Relaxed structures from a DFT study of OOH adsorbed on Ir(111) precovered with 1.9 (EtCp) per nm²

They can include metastable forms and reference structures, such as a clean host or a free molecule. Learned potentials proposed many of the starting structures, and made any amorphous part.

A slab (C21H27Ir150), relaxed in rev-vdW-DF2 with the first 100 atoms held:
198
Lattice="13.643 0 0 -6.8215 11.8152 0 0 0 30" pbc="T T F"
Ir 1.364 0.788 6
Ir 4.093 0.788 6
Ir 6.821 0.788 6
Ir 9.55 0.788 6
Ir 12.279 0.788 6
Ir 0 3.151 6
Ir 2.729 3.151 6
Ir 5.457 3.151 6
Ir 8.186 3.151 6
Ir 10.914 3.151 6
Ir -1.364 5.514 6
Ir 1.364 5.514 6
Ir 4.093 5.514 6
Ir 6.822 5.514 6
Ir 9.55 5.514 6
Ir -2.729 7.877 6
Ir 0 7.877 6
Ir 2.729 7.877 6
Ir 5.457 7.877 6
Ir 8.186 7.877 6
Ir -4.093 10.24 6
Ir -1.364 10.24 6
Ir 1.364 10.24 6
Ir 4.093 10.24 6
Ir 6.822 10.24 6
Ir 0 0 8.228
Ir 2.729 0 8.228
Ir 5.457 0 8.228
Ir 8.186 0 8.228
Ir 10.914 0 8.228
Ir -1.364 2.363 8.228
Ir 1.364 2.363 8.228
Ir 4.093 2.363 8.228
Ir 6.822 2.363 8.228
Ir 9.55 2.363 8.228
Ir -2.729 4.726 8.228
Ir 0 4.726 8.228
Ir 2.729 4.726 8.228
Ir 5.457 4.726 8.228
Ir 8.186 4.726 8.228
Ir -4.093 7.089 8.228
Ir -1.364 7.089 8.228
Ir 1.364 7.089 8.228
Ir 4.093 7.089 8.228
Ir 6.821 7.089 8.228
Ir -5.457 9.452 8.228
Ir -2.729 9.452 8.228
Ir 0 9.452 8.228
Ir 2.729 9.452 8.228
Ir 5.457 9.452 8.228
Ir 0 1.575 10.456
Ir 2.729 1.575 10.456
Ir 5.457 1.575 10.456
Ir 8.186 1.575 10.456
Ir 10.914 1.575 10.456
Ir -1.364 3.938 10.456
Ir 1.364 3.938 10.456
Ir 4.093 3.938 10.456
Ir 6.822 3.938 10.456
Ir 9.55 3.938 10.456
Ir -2.729 6.301 10.456
Ir 0 6.301 10.456
Ir 2.729 6.301 10.456
Ir 5.457 6.301 10.456
Ir 8.186 6.301 10.456
Ir -4.093 8.665 10.456
Ir -1.364 8.665 10.456
Ir 1.364 8.665 10.456
Ir 4.093 8.665 10.456
Ir 6.821 8.665 10.456
Ir -5.457 11.027 10.456
Ir -2.729 11.027 10.456
Ir 0 11.027 10.456
Ir 2.729 11.027 10.456
Ir 5.457 11.027 10.456
Ir 1.364 0.788 12.684
Ir 4.093 0.788 12.684
Ir 6.821 0.788 12.684
Ir 9.55 0.788 12.684
Ir 12.279 0.788 12.684
Ir 0 3.151 12.684
Ir 2.729 3.151 12.684
Ir 5.457 3.151 12.684
Ir 8.186 3.151 12.684
Ir 10.914 3.151 12.684
Ir -1.364 5.514 12.684
Ir 1.364 5.514 12.684
Ir 4.093 5.514 12.684
Ir 6.822 5.514 12.684
Ir 9.55 5.514 12.684
Ir -2.729 7.877 12.684
Ir 0 7.877 12.684
Ir 2.729 7.877 12.684
Ir 5.457 7.877 12.684
Ir 8.186 7.877 12.684
Ir -4.093 10.24 12.684
Ir -1.364 10.24 12.684
Ir 1.364 10.24 12.684
Ir 4.093 10.24 12.684
Ir 6.822 10.24 12.684
Ir 5.455 -0.001 14.888
Ir 8.186 0.001 14.892
Ir -1.356 2.359 14.903
Ir 1.36 2.359 14.903
Ir 4.094 2.373 14.901
Ir 6.824 2.388 14.913
Ir 9.554 2.368 14.89
Ir -2.725 4.736 14.905
Ir 0.004 4.747 14.921
Ir 2.733 4.726 14.9
Ir 5.461 4.73 14.913
Ir 8.174 4.721 14.901
Ir -4.089 7.086 14.906
Ir -1.36 7.09 14.916
Ir 1.352 7.08 14.909
Ir 4.109 7.085 14.914
Ir 6.812 7.084 14.912
Ir -2.719 9.449 14.901
Ir -0.013 9.437 14.9
Ir 2.729 9.449 14.893
Ir -5.457 9.463 14.904
Ir 5.465 9.461 14.898
Ir -6.818 11.811 14.915
Ir -4.112 11.801 14.918
Ir 4.11 11.805 14.909
Ir 8.209 6.312 17.048
Ir -4.104 8.672 17.046
Ir 1.394 8.687 17.047
Ir 6.827 8.655 17.044
Ir 5.462 1.542 17.051
Ir 2.75 1.59 17.056
Ir 8.2 1.566 17.071
Ir 10.884 1.591 17.053
Ir -1.373 3.913 17.058
Ir 1.376 3.936 17.07
Ir 9.557 3.921 17.071
Ir 2.713 6.31 17.051
Ir 4.069 8.676 17.064
Ir -2.709 11.039 17.066
Ir 0.004 11.05 17.07
Ir 2.708 11.021 17.075
Ir 0.007 1.597 17.158
Ir 4.081 3.922 17.154
Ir -2.745 6.279 17.163
Ir -1.373 8.695 17.25
Ir 6.837 3.905 17.321
Ir 0.018 6.277 17.325
Ir 5.448 6.328 17.261
Ir -5.428 11.035 17.304
Ir 5.423 11.027 17.257
C -0.004 0.977 19.199
C 4.585 4.243 19.197
C -2.218 6.608 19.201
C 1.178 0.048 19.325
C 12.434 0.093 19.261
C 6.917 4.762 19.337
C 4.76 5.728 19.256
C 6.162 6.045 19.304
C 0.102 7.182 19.327
C -2.073 8.095 19.254
C -0.68 8.447 19.296
C 6.024 10.531 19.301
C 7.511 10.505 19.318
C 5.973 3.671 19.351
C -0.815 6.068 19.352
H 8.134 1.768 19.545
H 1.356 4.141 19.54
H 5.597 1.571 19.609
H 3.977 6.381 19.646
H -2.87 8.736 19.635
H 11.479 0.452 19.651
H 2.748 1.462 19.703
H -1.153 3.975 19.692
H 6.574 6.958 19.738
H -0.287 9.373 19.719
H 5.427 9.725 19.729
H -0.006 1.86 19.849
H 3.812 3.81 19.848
H 7.913 4.705 19.778
H 1.101 7.155 19.764
H -5.583 9.67 19.76
H -2.982 6.16 19.852
H -3.588 11.591 19.885
C 2.407 0.478 20.086
C 6.13 2.39 20.138
C -0.616 4.817 20.177
C 7.549 1.955 20.467
C 0.824 4.423 20.473
H 1.386 5.247 20.941
H 7.542 1.019 21.045
H 5.567 2.545 21.082
H 8.087 2.717 21.053
H -1.147 4.997 21.134
H 0.862 3.564 21.158
C 2.136 0.564 21.594
H 1.317 1.263 21.819
H -4.965 11.394 21.999
H 3.033 0.91 22.129
